Calculated properties

With ωB97M-V with measured sublimation enthalpies and rev-vdW-DF2's formation energy of the solid, we obtain for the reaction Mo((CH3)3CN)2(N(CH3)2)2(g) + 3 SiH2I2(g) → MoSi2(s) + 2 (CH3)3CNH2(g) + 2 CH3NCH2(g) + SiI2(g) + 4 HI(g) (remark: this method missed its lab check) a reaction enthalpy ΔH at T = 298 K of 1.46 eV.
Calculations on the band of the wag of NH2 bonded to Hf (one mode per cell) at the reacting site after the step O-HfBr3* + NH3 → O-HfBr2(NH2)* + HBr (earlier: HfBr4 binds at O-H and loses Br as HBr) on α-cristobalite SiO2(101) with 4.9 single silanols per nm² (1.6 nm² cell) with r²SCAN+rVV10 (remark: such values missed their lab check in r2SCAN+rVV10; the product may have lower forms; less sure, as it couples to atoms that were held) yield a harmonic frequency ω of 520 1/cm and a harmonic frequency with H replaced by D of 405 1/cm.
Calculations on the Te_Si–B_Si complex in elemental silicon (charge 0, spin 1/2, about Cs symmetry, nucleus: Si with 3 Si at 2.33 to 2.34 Å and 1 Te at 2.66 Å, with the most spin, mean of 2 alike) with r²SCAN on HSE06 geometries (remark: the cell is far too small for this state; sensitive to the k-mesh; the isotropic part lacks core polarization) yield a ²⁹Si a_iso of -15.7 MHz and an anisotropic part b of the silicon-29 hyperfine interaction (where A∥ = a + 2b) of -9.16 MHz.
Calculations on gaseous SiH2FI (name: fluoroiodosilane) with binary-encounter-Bethe (BEB) theory on G0W0 levels//ωB97X-D3(BJ) (remark: not checked against measurements) yield a σ_ion (total, electron impact, 100 eV) of 9.26 Å², a σ_ion (total, electron impact, 200 eV) of 7.15 Å², a σ_ion (total, electron impact, 500 eV) of 4.12 Å² and a σ_ion (total, electron impact, 1000 eV) of 2.48 Å².
With DFT-HSE06, we obtain for the v_B–N_B complex in h-boron nitride (at the measured lattice, charge 0, spin 1/2, about Cs symmetry, nucleus: N with 3 N at 1.23 to 1.39 Å, part of the defect, 3.92 Å from the atom with the most spin) a ¹⁴N principal hyperfine coupling constant (smallest in magnitude) of -0.23 MHz, a nitrogen-14 hyperfine interaction tensor eigenvalue with the middle absolute value of -0.63 MHz, a principal ¹⁴N hyperfine coupling constant of largest magnitude of -0.97 MHz and a core spin-polarisation contribution to the ¹⁴N Fermi contact term of 0.06 MHz.
With DFT-HSE06, we obtain for the Hf_Al–Ge_Al complex in α-aluminum(III) oxide in R-3c (charge +1, spin 1/2, about C3 symmetry, nucleus: O with 2 Al at 1.83 Å and 1 Hf at 2.06 Å, 2.34 Å from the atom with the most spin, mean of 3 alike) (remark: this charge is never the stable one) a principal component of A(¹⁷O) with the smallest absolute value of -58.6 MHz, a principal component of A(¹⁷O) with the second-largest magnitude of -58.8 MHz, a largest-magnitude principal value of the ¹⁷O hyperfine tensor of -113 MHz and a core-polarisation term of the isotropic ¹⁷O HFCC of 14.2 MHz.
With DFT-r2SCAN, we obtain for a Ga dangling bond (backed by three N) near the interface of SiO2 on the polar faces of GaN (0.7 Å into the GaN from interface 1, the Ga face, (0001), of GaN against SiO2, total charge 0, reaction: Ga-H → bare Ga + H on a nearby anion) (remark: one path at one site in one model; more than one step, with one saddle converged; only H's modes are counted; not checked against measurements) a forward-barrier shift from zero-point motion with hydrogen of -0.050 eV, a ΔE_ZPE‡ (forward, D) of -0.035 eV, a zero-point energy correction to the reverse barrier for hydrogen of -0.135 eV, a zero-point vibrational energy correction to the reverse activation barrier, deuterium isotope of -0.096 eV, a zero-point energy of the products minus that of the reactants, with hydrogen of 0.086 eV and a reaction ZPE change, products minus reactants, with D of 0.061 eV.
Calculations on Mn_Ge in cristobalite-like germanium(IV) selenide in I-42d with r²SCAN+rVV10 with HSE06 band edges (remark: such peaks were too low in GaN; this method missed its lab check on levels) yield an emission peak energy for radiative hole capture in charge state -2 of 1.33 eV.
Calculations on the Ga_As–Be_Ga complex in gallium monoarsenide (charge +1, atom: Be with 3 As at 2.21 to 2.22 Å and 1 Ga at 2.79 Å, part of the defect) with DFT-r2SCAN (remark: the ground state's spin is unsure) yield a net Bader charge on Be in the ground state of 1.50 e.
With HSE06 on r²SCAN geometries, we obtain for a Zn atom (bonded to 4 O; 2.44 Å from the defect) at interstitial H (charge +1; as a hydroxyl; nearest metals Zn at 2.2 Å, Zn at 2.4 Å, In at 2.6 Å, Zn at 2.6 Å and Ga at 2.9 Å) in amorphous indium gallium zinc oxide with an atomic ratio of In:Ga:Zn = 1:3:2 (remark: such values missed their lab check; a learned potential made the glass) a ⁶⁷Zn quadrupole coupling constant (C_Q) of 13.8 MHz.
Calculations on vacancy-mediated migration of Y in wolfram in Pm-3n (on W's site, paired with a vacancy of W) with PBEsol on r²SCAN geometries (remark: not checked against measurements) yield a migration barrier E_m (∥ [010]) of 4.13 eV, an upper bound on the barrier to 3D long-range migration, E_m of 4.76 eV, a highest saddle-point energy for solute jumps, relative to the most stable solute–vacancy pair of 4.13 eV and a vacancy–solute binding energy, positive for attraction of 2.05 eV.
With HISS, we obtain for an O vacancy with added 2 H near the interface of orthorhombic Hf0.5Zr0.5O2(100) on amorphous SiO2 (3.0 Å into the orthorhombic Hf0.5Zr0.5O2 from interface 1) (remark: one site in one model; the passivant doesn't stay bonded at the defect; a nearby site is lower; a lower state of another sort isn't counted; its depth differs with its charge; the same calculation in HSE06 missed its lab check) an ε(+4/+2) − E_VBM (orthorhombic Hf0.5Zr0.5O2) of 3.43 eV.
With DFT-HSE06, we obtain for the Si_In–Be_Ga complex in CuAu-I ordered In0.5Ga0.5As (an ordered alloy, in its lowest form at each charge) (remark: not checked against measurements) a minimum principal component of the elastic dipole tensor for q = 0 (positive = expansive) of -12.6 eV, an intermediate eigenvalue of the elastic dipole tensor in charge state 0 (positive for lattice expansion) of -11.3 eV and an elastic dipole tensor, max. principal value (q = 0, > 0 for expansion) of -11.1 eV.
Calculations on the Zn_Al–Ti_Al complex in aluminium nitride (charge -1, spin 1/2, about Cs symmetry, nucleus: Ti with 4 N at 1.90 to 2.10 Å, part of the defect and with the most spin) with DD-PBE0 on HSE06 geometries (remark: not checked against measurements) yield a nuclear quadrupole coupling constant C_Q of ⁴⁷Ti of 28.1 MHz.
Calculations on one NH3 molecule in borosilicate glass with four B to 15 Si (modelled as Si30B8O72) (at one cell's lowest site, centred 2.08 Å from the nearest atom of the undisturbed glass, closest contact N to B 1.64 Å) with r²SCAN+rVV10 (remark: not checked against measurements; the glass is a bond-switching model) yield an incorporation energy E_inc (free-gas reference, negative means bound) of -1.24 eV and an E_sol(with ZPE) − E_sol(without ZPE) of 0.18 eV.
Calculations on one Xe atom in amorphous hydrogenated silicon with 10 at.% hydrogen content (simulated as H12Si108) (at one cell's lowest site, centred 2.13 Å from the nearest atom of the undisturbed glass, closest contact Xe to H 2.62 Å) with r²SCAN+rVV10 (remark: not checked against measurements; a learned potential made the glass) yield an incorporation energy E_inc (free-gas reference, negative means bound) of 0.63 eV and an E_sol(with ZPE) − E_sol(without ZPE) of 0.01 eV.